Calculations on AlBN2 (space group P3m1) with PBE+D3(BJ) yield a V/N of 8.9 A^3/atom.
With RPBE, we obtain for Sc3In2N5 (space group I4/mmm) (biaxial ε_∥ = +1%, (001) plane) a calculated direct gap E_g,dir of 0.625 eV.
With LDA, we obtain for MgCdZn2O4 (space group P4mm) a crystal density of 6.653 g cm⁻³ and an average nearest-neighbor distance ⟨d_NN⟩ of 2.063 Å.
Calculations on Bi5SbAs6 (space group Cm) with LDA yield a V/N of 26.5 A^3/atom.
With PBEsol, we obtain for SnSi3C4 (space group P3m1) (+3% (0001) biaxial strain, out-of-plane dimension fixed) an energy relative to the unstrained structure of 30.70 meV per atom and an average in-plane stress (σ_xx + σ_yy)/2 (tensile > 0) of 13.15 GPa.
Calculations on Fe6PtGa (space group P4/mmm) with PET-OMat-S (machine-learned potential) yield a G_VRH of 47.09 GPa, an E_VRH of 126.6 GPa, a second-order elastic constant C11 of 167.1 GPa, a second-order elastic constant C12 of 113.4 GPa, a second-order elastic constant C13 of 126.9 GPa and a second-order elastic constant C33 of 153.1 GPa.
With PBE+U, we obtain for Na2MnV2O7 (space group P-421m) a ΔH_f of -2.32 eV atom⁻¹.
With PBEsol+D3(BJ), we obtain for Mg2SnSiO6 (space group R3) (biaxial ε_∥ = +1.5%, (0001) plane) an energy relative to the unstrained structure of 5.978 meV per atom and an average in-plane stress (σ_xx + σ_yy)/2 (tensile > 0) of 6.463 GPa.
Calculations on In3GaO6 (space group R3) with PBE+D3(BJ) (remark: doubtful) yield a hole eff. mass (directional harmonic avg.) of 1.678 m0.
Calculations on a two-dimensional structure of ZrSnS4 (uniaxial strain of +3% in the sheet plane, transverse to the shortest primitive vector, no Poisson relaxation) with PBEsol yield a calculated electronic band gap of 0.17 eV.
With HSE06@PBE, we obtain for a two-dimensional structure of Bi2OS2 a CBM depth below vacuum of 4.10 eV.
With GLLB-SC, we obtain for Sr2SBr2 (space group Ibam) a calculated direct gap E_g,dir of 6.148 eV.